r²SCAN+D4 run on La-123 (La-123) (remark: doubtful) finished: D(E) averaged from about 0.4 eV below to about 0.4 eV above EF = 0.292 states/eV per atom